Calculated properties

We ran DFT (PBEsol) on Ni5Co2Pt4 [Cm] (at the lattice parameters of Ni5Co2Cu4) and found that its D(E) averaged from about 0.4 eV below to about 0.4 eV above E_F is 1.228 states/eV per atom, its spin polarization around the Fermi energy is -38.20 % and its maximum local spin moment is 1.688 μ_B. When AgS [C2/c] is calculated with DFT-LDA, the D(E) averaged from about 0.4 eV below to about 0.4 eV above E_F is 0.392 states/eV per atom. When C20H20AsF6O4S12 [P-1] (at 4 gigapascals) is calculated with OFR2, the D(E) averaged from about 0.4 eV below to about 0.4 eV above E_F is 0.066 states/eV per atom. We ran HSE06 hybrid DFT on Sc6TeS4 [C2/m] and found that its D(E) averaged from about 0.4 eV below to about 0.4 eV above E_F is 0.434 states/eV per atom. We ran DFT (PBEsol) on ReFe6Ge6 [P6/mmm] and found that its D(E) averaged from about 0.4 eV below to about 0.4 eV above E_F is 0.948 states/eV per atom, its spin polarization around the Fermi energy is -38.63 % and its maximum local spin moment is 1.344 μ_B. When BaCa3Rh6Cu2 [R3m] (-3.6% uniaxial strain along [0001], other dimensions held) is calculated with HSE12s, the D(E) averaged from about 0.4 eV below to about 0.4 eV above E_F is 0.548 states/eV per atom, the strain energy per atom is 12.45 meV/atom and the applied uniaxial stress (σ > 0 for tension) is -6.425 GPa. When Cs2CrClBr5 [I4mm] (without spin polarization) is calculated with MGGAC, the D(E) averaged from about 0.4 eV below to about 0.4 eV above E_F is 0.916 states/eV per atom. When Sr3Ga2S6 [I4/mmm] is calculated with DFT (PBEsol), the D(E) averaged from about 0.4 eV below to about 0.4 eV above E_F is 0.164 states/eV per atom.